Simulation summary

| Crystal | Symmetry | Case | Theory | Result | lab value |
|---|---|---|---|---|---|
| Tl4SeI2 | Cmce | start: r²SCAN | GW (G0W0@r²SCAN) | calculated band gap 1.63 eV | - |
| Mo3CoB3 | Cmcm | (130) surface, no spin | r2SCAN meta-GGA | surface energy 3.12 J/m2 | - |
| orthorhombic Y2Cu2O5 | Pnma | - | r²SCAN+U | largest atomic moment 0.62 μB; magnetisation 0.00 T; lead of parallel spins over the best other order -42 meV per magnetic atom | - |
| rutile stannic oxide | - | - | r2SCAN meta-GGA | formation energy -1.87 eV/atom | formation enthalpy = -581 kJ/mol, or -2.01 eV/atom (tetragonal, 293 K) |